charge-compensated Gd/Ge co-doped polar orthorhombic ZrO2 (Pca2_1) with Gd on 12.5% and Ge on 6.25% of cation sites and vacancies on 3.12% of O sites, no applied stress, one SQS realization with cell contents Zr26Gd4Ge2O62
functional: HSE06
remark: not checked against measurements; the polar phase is strongly distorted
lattice constant a: 5.272 Å
lattice constant b: 5.111 Å
lattice constant c: 5.141 Å

a free-standing (101) film of 8 cation layers cut from polar orthorhombic (Pca21) ZrO2, polar axis c, with 1 × (OH⁻ added on the positive face and H⁺ added on the negative face) per 37 Å² cell
functional: r2SCAN+rVV10
remark: not checked against measurements
surface stress along the cell's 5.06 Å edge (positive if tensile): 0.62 N/m
surface stress perpendicular to the cell's 5.06 Å edge (positive if tensile): 5.14 N/m
magnitude of the shear surface stress along the cell's 5.06 Å edge: 1.34 N/m

bcc W(110)/TiN(111)/bcc W(110) junction with 7 atomic layers of Ti-terminated rock-salt TiN, stack given from the bottom up, 10/9/10 in-plane cell matching, maximum strain 1.3%, parallel close-packed rows
functional: r²SCAN
remark: an idealized interface
interlayer spacing (between the lower W and the TiN): 2.35 Å
shortest W-N distance (between the lower W and the TiN): 3.58 Å
shortest W-Ti distance (between the lower W and the TiN): 2.72 Å

TaN [P-6m2, no. 187]
functional: PBEsol on r2SCAN geometries
formation energy: -1.33 eV per atom
measured: TaN (phase not stated): formation enthalpy -252.3 kJ/mol (298 K)

Σ11 (554)/(-1-18)[1-10] asymmetric tilt grain boundary in bcc Ta
functional: r²SCAN
remark: this method missed its lab check
grain boundary energy: 1.488 J/m²
excess volume per area: 0.12 Å

V–Hg pair (neutral atoms, isolated), spin-polarized (unrestricted), lowest state found
functional: scalar-relativistic PBE0
remark: unlike r2SCAN's
net number of unpaired spins (0.6 Å apart): 1

the gas-phase ligand exchange SnCl4 + SiH3N(CH3)2 → Sn(N(CH3)2)Cl3 + SiH3Cl
functional: transition-state theory with Eckart tunneling on PBE0-D3(BJ)//ωB97X-D3(BJ)
remark: not checked against measurements
log10 of the rate constant in cm³ molecule⁻¹ s⁻¹ (100 °C, high-pressure limit): -20.1
log10 of the rate constant in cm³ molecule⁻¹ s⁻¹ (200 °C, high-pressure limit): -19.2
log10 of the rate constant in cm³ molecule⁻¹ s⁻¹ (300 °C, high-pressure limit): -18.5
log10 of the rate constant in cm³ molecule⁻¹ s⁻¹ (400 °C, high-pressure limit): -18.1

gas-phase dissociative ionization e⁻ + AsEt3 → AsEt2⁺ + C2H5 + 2 e⁻
functional: CCSD(T)//ωB97X-D3(BJ)
remark: not checked against measurements
thermochemical threshold energy at 0 K: 10.13 eV

indium zinc oxide (amorphous, 5 In per 1 Zn), O atom (neighbours In at 2.09 Å (which has 4 O), In at 2.13 Å (4 O), In at 2.26 Å (6 O), In at 2.34 Å (6 O); 2.61 Å from the defect) at an O vacancy (charge +2; the missing O was bonded to 3 In and 1 Zn; nearest metals Zn at 2.5 Å, In at 2.6 Å, In at 2.7 Å, In at 2.7 Å and In at 3.0 Å)
functional: HSE06 ΔSCF on r2SCAN geometries
remark: not checked against measurements; a learned potential made the glass; without the cell's charged background, about 0.2 eV higher per unit of positive charge
core-level O 1s binding-energy shift (relative to its element's mean in the defect-free film): 0.84 eV

amorphous In-Ga-Zn oxide (In:Ga:Zn = 3:1:2), H atom (neighbours In at 1.84 Å (which has 4 O), In at 2.25 Å (3 O); nearest O at 2.70 and 2.95 Å) at an O vacancy holding one H (charge 0; as H on metal; the missing O was bonded to 3 In; nearest metals In at 2.0 Å, In at 2.2 Å, In at 2.4 Å, Zn at 3.4 Å and Zn at 3.5 Å)
functional: r²SCAN
remark: a learned potential made the glass; it may ionize in a larger cell; this form is never the stable one in HSE06
net s spin on the atom (in its PAW sphere): 0.016 electrons

hydroxylated α-Al2O3(0001) with a bridging OH density of 15.3 nm⁻², band of the Mo-O stretch of O bonded to Al and Mo (one mode per cell) at the reacting site after the step O-H* + MoF6 → O-MoF5* + HF, cell area 1.4 nm²
functional: PBEsol
remark: such values missed their lab check in r2SCAN+rVV10; the product may have lower forms
harmonic wavenumber: 853 cm-1

SiBr2CH3* decomposition to CH3* and SiBr2* over the Si-terminated (210) facet of TiSi (lattice parameters ordered b < c < a)
functional: RPBE//rev-vdW-DF2
activation barrier from the adsorbed reactant: 1.38 eV

clean RuAl(110), surface Ru atom (bonded to H, 6 Al and 4 Ru; level with the adsorbate-free surface's top heavy atom; one of 2 alike) beside reacted HI (split into I (on Ru) and H (on Ru)), coverage = 1.00/nm2
functional: r2SCAN on r2SCAN+rVV10 geometries
remark: other products may be lower
Bader charge of Ru (ground state): -1.60 e
Bader charge of Ru (with the core hole, counting its charge): -1.47 e

α-Si3N4, Ge dopant on a Si site, substituting at Wyckoff site 6c with 4 N around it at a mean 1.74 Å, best-case growth environment for doping, Ge at 0 eV and Si at -1.6 eV versus their elemental reservoirs
functional: r2SCAN with HSE06 band edges
remark: not checked against measurements
formation energy with Fermi level at valence band top (charge 0): 1.07 eV
formation energy with Fermi level at valence band top (charge -1): 6.81 eV
formation energy with Fermi level at valence band top (charge -2): 11.01 eV
formation energy with Fermi level in mid gap: 1.07 eV

wurtzite Al0.67Sc0.33N alloyed with In at 12.5% of the cation sites, no applied stress, one SQS realization with cell contents Al26Sc16In6N48
functional: HSE06 on r2SCAN+rVV10 geometries
remark: this method missed its lab check
theoretical band gap (counting any defect levels): 4.09 eV

amorphous In-Ga-Zn oxide (In:Ga:Zn = 3:2:1), In atom (neighbours O at 2.10, 2.17, 2.24, 2.24, 2.25 and 2.40 Å; nearest metal Ga at 3.06 Å; 4.6 Å from the defect) at an O vacancy (charge +1; the missing O was bonded to 3 In and 1 Ga; nearest metals Ga at 1.8 Å, In at 2.3 Å, In at 2.6 Å, In at 2.7 Å and In at 3.7 Å)
functional: r²SCAN
remark: a learned potential made the glass; this form is never the stable one in HSE06
net s spin on the atom (in its PAW sphere): 0.003 electrons
net p spin on the atom (in its PAW sphere): 0.001 electrons
net d spin on the atom (in its PAW sphere): 0.000 electrons

amorphous InGaZnO4 of low density (5.53 g/cm³), O atom (bonded to 1 Ga and 3 Zn; 3.95 Å from the defect) at an O vacancy (charge 0; the missing O was bonded to 1 In, 1 Ga and 1 Zn; nearest metals Ga at 1.5 Å, Zn at 1.7 Å, In at 2.1 Å, Ga at 2.8 Å and Ga at 3.3 Å)
functional: HSE06 on r2SCAN geometries
remark: such values missed their lab check; a learned potential made the glass
quadrupole coupling C_Q of ¹⁷O: -4.05 MHz

a free-standing (101) film of 2 cation layers cut from tetragonal (P42/nmc) HfO2, indexed on a 3.6 × 3.6 × 5.2 Å cell, in-plane lattice relaxed, with areas as cut, bare
functional: r2SCAN+rVV10
remark: not checked against measurements; the film left that phase as it relaxed, and what it became depends on the search; the k-mesh can miss a band edge
ionisation energy (mean of both faces): 7.84 eV
electron affinity (mean of both faces): 2.63 eV
theoretical band gap (counting any surface states): 5.21 eV

Si [Fd-3m, no. 227], Pd in an interstitial site at the coherent twin boundary with (111) twin plane, q = 0, with respect to the lowest-energy site in the bulk
functional: r2SCAN (VASP)
remark: not checked against measurements
site energy (0.0 Å from the fault's middle, beside 8 Si): 0.013 eV
site energy (0.0 Å from the fault's middle, beside 6 Si): 0.058 eV
site energy (1.1 Å from the fault's middle, beside 6 Si): -0.073 eV
site energy (2.9 Å from the fault's middle, beside 4 Si): -0.005 eV
site energy (3.7 Å from the fault's middle, beside 7 Si): -0.007 eV

Al-terminated θ-CuAl2(110) / 4 atomic planes of W2N (fcc metal with ordered N in half of its octahedral holes)(001) / Al-terminated θ-CuAl2(110) junction, written from the bottom layer up, lattice-matched with 5:6:5 surface cells, strains up to 3.7%, close-packed rows misoriented by 16° at the lower interface and 16° at the upper
functional: r²SCAN
remark: this method missed its lab check; an idealized interface; a lower structure may exist
work of adhesion (between the W2N and the upper CuAl2): 2.24 J/m²

gas-phase reaction TeF2 → TeF + F
functional: ωB97M-V//PBE0-D3(BJ)
remark: spin-orbit coupling is treated only roughly
bond dissociation enthalpy at 298 K: 356.1 kJ/mol
Gibbs energy of reaction at 298 K and 1 bar: 320 kJ/mol
Gibbs energy of reaction at 500 K and 1 bar: 296 kJ/mol
Gibbs energy of reaction at 700 K and 1 bar: 271 kJ/mol

gaseous RuCl4⁻, quartet, anion of: ruthenium tetrachloride
functional: r2SCAN-D4//ωB97X-D3(BJ)
electronic energy of the sextet relative to the quartet: 0.18 eV
electronic energy of the doublet relative to the quartet: 0.64 eV

gaseous IrF5
functional: ωB97M-V//ωB97X-D3(BJ)
remark: the singlet is spin-contaminated, so the true gap may be twice this; a ground state's spin is unsure; strong spin-orbit coupling is left out
energy of the singlet relative to the triplet: 28.3 kJ/mol

BaSnO3 in its ilmenite form, unstressed R-3 structure
functional: r2SCAN+rVV10
remark: not checked against measurements; the ilmenite-type cell's phonons weren't tested
shortest lattice constant: 5.680 Å
middle lattice constant: 5.680 Å
longest lattice constant: 17.179 Å
volume per formula unit: 80.01 Å³
largest displacement from an ideal site: 0.20 Å

gas-phase DI channel e⁻ + SiOBr2 → 2e⁻ + SiOBr⁺ + Br
functional: ωB97M-V//ωB97X-D3(BJ)
remark: not checked against measurements
thermochemical threshold energy at 0 K: 12.53 eV

amorphous Cu50Ta50, without spin
functional: PBEsol on rescaled r2SCAN cells
remark: not checked against measurements; a learned potential made the glass
density: 13.75 g/cm³

the aqueous reaction H2O2 + Ge(GeH3)3(SiH2OH) → H2O + Ge(GeH3)3(OSiH2OH), undissociated molecules at 1 mol/L in pure water, no explicit solvent
functional: PBE0-D3(BJ)/SMD//B3LYP-D4
remark: checked against only a few measurements
Gibbs energy of reaction at 25 °C: -417.8 kJ/mol

InN [P6_3mc, no. 186], I1 stacking fault on (0001), ε⊥ = −3% (tension positive), energies as enthalpies at the resulting constant normal stress
functional: PBEsol on r2SCAN geometries
step in an electron's potential energy across the fault (going towards the cation face): -0.118 eV

beta-Ga2O3, N dopant on an O site, charge +2, spin 1/2, on the O site with 3 Ga at a mean 1.91 Å, about C1 symmetry, nucleus: Ga with 4 O at 1.79 to 1.96 Å, 2.8 Å from the atom with the most spin
functional: r2SCAN on HSE06 geometries
quadrupole coupling eQVzz/h of ⁶⁹Ga: 44.0 MHz
net spin on the atom (in its Voronoi cell): 0.000 electrons

hydroxylated α-cristobalite SiO2(101) (single silanols, 4.9 OH/nm²), C atom (in CH2O; bonded to 2 H and O, and to O of the surface) of reacted HCHO (turned into CH3O2 (with OH from the slab, on Si)), coverage = 0.61/nm2
functional: r2SCAN+rVV10
remark: other products may be lower
shortest bond length C-H: 1.09 Å
longest bond length C-H: 1.10 Å
bond length C-O: 1.41 Å
bond length C-O (to the surface): 1.40 Å
height above the adsorbate-free surface's top heavy atom: 0.9 Å

3-monolayer-thick MoS2 film stacked AbA/BcB/AbA, sites labeled bottom to top, uppercase for anions and lowercase for cations
functional: LDA
remark: not checked against measurements
mean electrostatic potential at layer 2's atoms minus layer 1's (from the bottom): -66.0 mV
mean electrostatic potential at layer 3's atoms minus layer 2's (from the bottom): 66.0 mV

NiAl [Pm-3m], interstitial F
functional: PBEsol + defect scattering theory
remark: not checked against measurements
residual resistivity in the dilute limit: 8.05 μΩ cm per at.%